How well do first-principles methods describe BaPd2Sb2 (I4/mmm)?

### Lattice constant c
| source | value | notes |
|---|---|---|
| r2SCAN | 11.13 Å | calculated |
| lab | 10.772 Å | ThCr2Si2 type |

### Lattice constant a
| source | value | notes |
|---|---|---|
| r2SCAN | 4.739 Å | calculated |
| lab | 4.725 Å | ThCr2Si2 type |